DFT results

- aqueous cleavage of the Si-H bond of SiF3-H by F⁻ with NH4⁺, microsolvated by 3 additional H2O, c(preassociated etchant) = 1 mol/L, associative path: PBE0-D3(BJ)/SMD//B3LYP-D4 (remark: this method missed its lab check; no saddle was found, so a constrained structure stands in for it; in ωB97M-V/SMD it lies below a neighboring minimum, so is no barrier from that side) Gibbs free energy change at 25 °C from the separated reactants to transition state 1 (Si-F bond-forming step) 28.6 kJ mol⁻¹
- breaking of the germanium–germanium bond in Ge(GeH3)3-GeH3 (a molecular model of germanium) by the OH⁻ anion with the N(CH3)4⁺ cation in water, direct mechanism with no adduct intermediate, 3 additional explicit waters, preformed etchant complex at 1 mol/L: r²SCAN-D4/SMD//B3LYP-D4 (remark: this method missed its lab check; no saddle was found, so a constrained structure stands in for it) free energy of TS1 (forming Ge-O, breaking Ge-Ge) relative to isolated reactants at 25 °C 105.3 kJ mol⁻¹